DFT results

rev-vdW-DF2 predicts that scission of surface-bound CCCC into surface-bound CCC and a carbon adatom on the Al termination of Al<sub>3</sub>Ta(110) has a stretched C–C distance of the dissociating bond in the transition state of 2.12 angstrom, a TS imaginary mode frequency with a frozen slab (absolute value) of 329 1/cm and a ZPE correction to E<sub>a</sub>,fwd of -0.07 eV.
r2SCAN+rVV10//rev-vdW-DF2 predicts that the splitting of Ti(CH<sub>2</sub>)(CH<sub>3</sub>)* into Ti(CH<sub>3</sub>)* and CH<sub>2</sub>* on the Al<sub>3</sub>Ti(110) surface with aluminum as the outermost layer (remark: this method puts whole depositions too far uphill; may include the slab's own magnetism) has a ΔE<sub>rxn</sub> (species adsorbed separately) of 0.56 eV.
r2SCAN meta-GGA predicts that Ag on C's site in 4H-SiC (P63mc) (on the 2b site with 4 Si neighbours at a mean 1.88 Å) (remark: a lower state may be missing; the spin is unsure) has a number of unpaired electrons per defect of charge 0 of 1.
r2SCAN+rVV10//rev-vdW-DF2 gives the reaction Ti(N(CH3)2)2(NH3)Cl* → Ti(N(CH3)2)2(NH3)* + Cl* on N/Ti-terminated TiN(100) (remark: this method puts whole depositions too far uphill) a ΔE<sub>rxn</sub> (species adsorbed separately) of 0.83 eV.
ωB97M-V//r2SCAN+rVV10 gives the reaction Zr(tfac)* + Htfac(g) → Zr(tfac)2* + H* (on O) (tfac = trifluoroacetylacetonate) at a top Zr atom (originally bonded to 6 O) on uncovered monoclinic ZrO<sub>2</sub> (-111) (1.33 nm^2 surface supercell) (remark: not checked against measurements; a state may be metastable; crowded by its periodic images) a ligand uptake energy (negative = exothermic) of -2.30 eV.
rev-vdW-DF2 predicts that CHCCH adsorbed on Mo(321) (remark: this method missed its lab check) has a formation energy referenced to gas-phase CH<sub>4</sub> and H<sub>2</sub> of 2.02 eV.
transition-state theory on r2SCAN+rVV10 gives a single Ni adatom on Cu(111) (remark: this method missed its lab check on barriers; only a scale, as the barrier is under 3 kT) a hopping rate per path in the easiest direction at 25 °C of 2.6e+11 s⁻¹, a hopping rate per path in the easiest direction at 100 °C of 4e+11 s⁻¹, a hopping rate per path in the easiest direction at 250 °C of 6.5e+11 s⁻¹ and a hopping rate per path in the easiest direction at 400 °C of 8.5e+11 s⁻¹.
ωB97M-V/SMD//B3LYP-D4 predicts that the transition state in the aqueous cleavage of the P-O bond of PO(OH)2-OPO(OH)2 (a cluster model of phosphosilicate glass) by water (helped by H3PO4) (3 further explicit waters, etchant at 1 mol/L, direct path with no adduct; at this point: P-O forms, P-O breaks and 2 H transfers) has a P–O(leaving group) Wiberg bond index of 0.15, an intrinsic atomic orbital partial charge on the central phosphorus atom of 2.18 e, an IAO partial charge of the leaving oxygen atom of -1.00 e and a Wiberg bond index of the forming P–O bond of 0.11.
r2SCAN+rVV10 gives a freestanding (-101)-oriented monoclinic HfO<sub>2</sub> (P21/c) thin film with a thickness of 8 cation layers (surface cell: 1 × 2, adsorbates: none) (remark: not checked against measurements) a surface stress f along the 5.18 Å cell axis (f > 0 for tension) of -2.32 N/m, a surface stress component perpendicular to the 5.18 Å axis (positive in tension) of 5.34 N/m and a magnitude of the shear component of the surface stress along the 5.18 Å axis of 0.00 N/m.
ωB97M-V/SMD//B3LYP-D4 predicts that the aqueous cleavage of the Si-N bond of SiF3-N(SiH3)2 (a cluster model of silicon nitride) by HF2⁻ with NH4⁺ (3 further explicit waters, etchant at 1 mol/L, its parts already together, associative path) (remark: this method missed its lab check) has a ΔE<sub>elec</sub> of the reactant complex vs. separated reactants of -29.3 kJ/mol, a ΔE<sub>elec</sub> of TS1 (Si-F formation) vs. separated reactants of -32.9 kJ/mol, an electronic energy change from the separated reactants to the first intermediate (adduct) of -87.1 kJ/mol, an electronic energy of the second transition state relative to the separated reactants (Si-F forms and H transfer) of -63.0 kJ/mol, a relative electronic energy of the second intermediate (adduct, separated reactants set to zero) of -91.5 kJ/mol and a relative electronic energy of TS3 (transfer of 2 H, separated reactants = 0) of -81.3 kJ/mol.
HSE06 on r2SCAN geometries gives an O atom (bonded to 2 In and 2 Zn at 1.93 to 2.35 Å) in a-InGaZnO (In:Ga:Zn = 3:1:2) (pristine structure from quench run 6) (remark: such values missed their lab check; a learned potential made the glass) an oxygen-17 quadrupolar coupling C_Q of -1.79 MHz.
scalar-relativistic Hartree-Fock predicts that a two-atom system of uncharged Si and Ga in free space (most stable electronic state found, E = 0 for the dissociated atoms) (remark: not checked against measurements) has an interaction potential at an internuclear distance of 0.5 Å of 856.4 eV, an interaction potential at an internuclear distance of 0.6 Å of 501.3 eV, an interaction potential at an internuclear distance of 0.7 Å of 286.7 eV, an interaction potential at an internuclear distance of 0.8 Å of 167.8 eV, an interaction potential at an internuclear distance of 0.9 Å of 103.2 eV and an interaction potential at an internuclear distance of 1 Å of 66.70 eV.
RPBE//r2SCAN+rVV10 predicts that the removal of one surface atom as SiCl4(g) on rearranged model of OH-containing a-SiO<sub>2</sub> with HCl adsorbed at an areal density of 5.5 nm⁻² (1.45 nm^2 surface supercell) (remark: not checked against measurements; a rebuilt layer, which a real surface needn't reach; an upper bound; one patch of a glass that a learned potential made) has an E<sub>removal</sub> (easiest site found, any ligands from the surface) of 0.82 eV.
DD-r2SCAN gives a missing Ga atom in cubic gallium arsenide (N↑ − N↓ equivalent to 1 μB at q = -2 and 0 μB at q = -3) (remark: such values missed their lab check) an energy of the effective phonon mode at charge -2, 1D configuration coordinate for the -2/-3 transition of 11 meV, a lattice relaxation energy in charge state -3, starting from the relaxed structure of charge state -2 of 0.24 eV, a Huang–Rhys factor in charge state -3, starting from the geometry of charge state -2 of 17, an energy of the effective phonon mode at charge -3, 1D configuration coordinate for the -2/-3 transition of 14 meV and a PL FWHM (0 K, electron capture, initial charge -2) of 0.16 eV.
PBEsol + defect scattering theory predicts that a missing Cu atom in Al<sub>3</sub>Cu<sub>2</sub> (P-3m1) (remark: not checked against measurements) has an average residual resistivity per at.% over crystal directions, dilute limit of 3.83 μΩ cm per at.%.
r2SCAN+rVV10//rev-vdW-DF2 predicts that the reaction SiH4* + I* → SiH3* + HI* on Si-terminated ZrSi2(021) (axes c < a < b) (remark: not checked against measurements) has a ΔE<sub>rxn</sub> (species adsorbed separately) of 0.65 eV.
optB86b-vdW predicts that an R-type (AbA BcB) heterobilayer of WSSe atop MoSe<sub>2</sub> (Se-W-S with Se at the interface) (stacking listed bottom to top, anions in uppercase, layers strained to a common in-plane lattice constant) (remark: not checked against measurements; sensitive to the choice of valence shells) has an interlayer gap Δz between the interfacial atomic planes of 3.217 angstrom.
DD-PBE0 gives F on O's site in amorphous In-Ga-Zn oxide (In:Ga:Zn = 5:1:3) (at an O site originally bonded to Ga at 1.79 Å, Zn at 1.88 Å, In at 2.10 Å) (remark: a learned potential made the glass; not checked against measurements; one site in one model; includes a lasting rearrangement of the glass) a trap depth E<sub>c</sub> − E<sub>t</sub> (+/−) of -0.83 eV.
RPBE predicts that the silicon vacancy defect on the (021) surface (Si termination) of C49-structured HfSi<sub>2</sub> (most stable of the surface-atom displacements tried in the original surface cell) (remark: the same calculation in r2SCAN missed its lab check on pure metals' adatoms; uses lower magnetic states in which it wasn't relaxed) has a migration energy barrier in the [100] direction of 0.40 eV and a Q<sub>∥</sub> (E<sub>f</sub> + E<sub>m</sub>) for diffusion parallel to [100], stoichiometric crystal at 300 °C of 1.40 eV.
optB88-vdW//r2SCAN+rVV10 gives H2 adsorbed on amorphous TiO2 with 4.1 OH per nm², carrying the product of Ru(dmbd)(CO)3 → Ru(dmbd)(CO)2* + CO (1.46 nm² cell) (remark: not checked against measurements; one patch of a glass that a learned potential made) a molecular E<sub>ads</sub>, negative for exothermic adsorption of -0.25 eV.
HSE06 hybrid DFT predicts that substitutional P on the S site in a freestanding puckered GeS monolayer (remark: such sites, shapes and spins missed their lab check) has a N_↑ − N_↓ (q = -1) of 0.0 Bohr magnetons, a separation between the P atom and its closest neighbour, Ge, for q = -1 of 2.39 angstrom and a Q<sub>B</sub>(P) at q = -1 of -0.88 e.
HSE06 hybrid DFT predicts that Si on N's site in wurtzite AlN (P63mc) (net spin 2 μB at charge +1 and 1 μB at charge 0) (remark: such values missed their lab check) has a lattice relaxation energy in charge state +1, starting from the relaxed structure of charge state 0 of 0.74 eV, a Huang–Rhys factor in charge state +1, starting from the geometry of charge state 0 of 16, an energy of the effective phonon mode at charge +1, 1D configuration coordinate for the +1/0 transition of 39 meV, a lattice relaxation energy in charge state 0, starting from the relaxed structure of charge state +1 of 0.80 eV, a Huang–Rhys factor in charge state 0, starting from the geometry of charge state +1 of 15 and an energy of the effective phonon mode at charge 0, 1D configuration coordinate for the +1/0 transition of 45 meV.
HISS gives the complex of F with a Ge dangling bond (three Ge neighbors) in the vicinity of the Ge(001)/HfO<sub>2</sub> interface (0.6 Å above the lower Ge(001)/HfO<sub>2</sub> interface, in the Ge, interface 2) (remark: one site in one model; the site was built around H, so may be tight; a lower structure may be missing; the passivant also bonds to other atoms; not checked against measurements) an energy required to remove the F atom to a free neutral atom at fixed defect charge 0 of 4.95 eV, a binding energy relative to an isolated F atom with the Fermi level at the Ge valence band maximum (positive = bound) of 4.95 eV, an E<sub>bind</sub> (isolated F atom reference, E<sub>F</sub> = E<sub>V</sub> + E<sub>g</sub>/2 of Ge, > 0 if bound) of 4.73 eV and a binding energy E<sub>b</sub> with respect to a free F atom (E<sub>F</sub> at the Ge CBM, E<sub>b</sub> > 0 if bound) of 4.27 eV.
RPBE + transition-state theory with r2SCAN vibrations predicts that diplatinum silicide (I4/mmm) (Si excess of 0.2 at.%) (remark: the same calculation in r2SCAN missed its lab check on diffusion in compounds; a lower path may exist) has an in-plane (basal) diffusion activation energy Q of Si at 300 °C (net atomic transport, not tracer) of 0.63 eV, a log10[D_Si (cm² s⁻¹)] for net mass transport, not tracer diffusion, at 100 °C, ⊥ c of -14.8, a log10[D_Si (cm² s⁻¹)] for net mass transport, not tracer diffusion, at 300 °C, ⊥ c of -11.7 and a log10[D_Si (cm² s⁻¹)] for net mass transport, not tracer diffusion, at 400 °C, ⊥ c of -11.0.
ωB97X-D3(BJ) predicts that the pre-reaction complex of the gas-phase ligand exchange InF₃ + SiH₂Cl₂ → InClF₂ + SiH₂ClF (2S+1 = 1) has a r_Si–F (bond formed during the reaction) of 2.42 angstrom and a Mayer bond index of the Si-F bond that the reaction creates of 0.17.
ωB97X-D3(BJ) predicts that gaseous P(OH)2 (name: dihydroxophosphorus) has a zero-point vibrational energy (ZPVE) of 0.755 eV, a lowest harmonic vibrational frequency of 186 1/cm and a maximum harmonic wavenumber ν̃_max of 3875 1/cm.
HSE06 + Boltzmann transport with a constant mean free path gives LuIr2 (Fd-3m) (r2SCAN structure) (remark: not checked against measurements) an orbital MR (B ⊥ I, Bλ = 100 T nm, three-axis average) of 4.8 %, an orbital MR (B ⊥ I, Bλ = 1000 T nm, three-axis average) of 87 %, a longitudinal orbital magnetoresistance Δρ/ρ at Bℓ = 100 T nm, averaged over three axes of 1.4 % and a longitudinal orbital magnetoresistance Δρ/ρ at Bℓ = 1000 T nm, averaged over three axes of 21 %.
r2SCAN+rVV10//rev-vdW-DF2 predicts that SiCl<sub>3</sub>OC(CH<sub>3</sub>)(CHC(CH<sub>3</sub>)(O)) adsorbed at the Co/Si-terminated (100) face of CoSi (remark: the same calculation in rev-vdW-DF2 missed its lab check on binding energies; a lower, chelated state may have been missed; the slab's lower magnetic state isn't used) has a Gibbs free energy change on adsorption (harmonic) at 200 °C and 10 Pa of -0.91 eV, a Gibbs free energy change on adsorption (harmonic) at 300 °C and 10 Pa of -0.59 eV and a Gibbs free energy change on adsorption (harmonic) at 400 °C and 10 Pa of -0.27 eV.
r2SCAN+rVV10 gives a C atom (in C2H5; bonded to 2 H and C, and to Si of the surface) of reacted AlEt3 (split into C4H10Al (on Ge) and C2H5 (on Si)) on bare Si<sub>0.5</sub>Ge<sub>0.5</sub>(100) slab with surface dimers buckled in a p(2 × 2) pattern (at a coverage of 0.82/nm²) (remark: one random arrangement of the alloy; other products may be lower) a carbon–hydrogen bond length of 1.10 angstrom, a d(C–C) of 1.53 angstrom, a carbon–silicon bond distance to the surface of 1.89 angstrom and a height z (z = 0 at the top heavy atom of the adsorbate-free surface) of 1.4 angstrom.
r2SCAN+rVV10 predicts that HNEtMe adsorbed on Ir(111), with a quarter layer of O in fcc hollows (2×2) (molecular adsorption, coverage 0.98 nm⁻²) has an adsorption-induced deformation energy of the surface of 0.17 eV, an adsorbate strain energy (distortion/interaction analysis) of 0.17 eV, an interaction energy of the deformed adsorbate and surface of -2.17 eV and an adsorption energy contribution from nonlocal vdW correlation of -0.50 eV.
HSE06 on r2SCAN geometries predicts that hexagonal SiC (4H, P6₃mc) containing 7.6×10²⁰ Sn atoms/cm³ in place of 1.56% of the C atoms (dopants: neutral and periodic, site: hexagonal, neighbors: 4 Si, lattice: undoped r2SCAN, site symmetry: 3m, SOC: off) (remark: not checked against measurements; another form is close in energy, and other methods may prefer it) has an energy of the lowest split conduction-band-edge level in the doped crystal relative to the undoped edge of -0.186 eV, a spectral weight of the lowest CBM-derived level of 28 %, an energy shift on doping of the second-lowest component of the split conduction band minimum of 0.025 eV and a spectral weight of the second-lowest sublevel of the split CBM of 69 %.
scalar-relativistic LDA gives a two-atom system of uncharged S and Te in free space (most stable electronic state found, E = 0 for the dissociated atoms) (remark: not checked against measurements) an interaction potential at an internuclear distance of 1.3 Å of 40.61 eV, an interaction potential at an internuclear distance of 1.4 Å of 25.06 eV, an interaction potential at an internuclear distance of 1.5 Å of 14.28 eV, an interaction potential at an internuclear distance of 1.6 Å of 6.965 eV, an interaction potential at an internuclear distance of 1.8 Å of -1.016 eV and an interaction potential at an internuclear distance of 2 Å of -4.079 eV.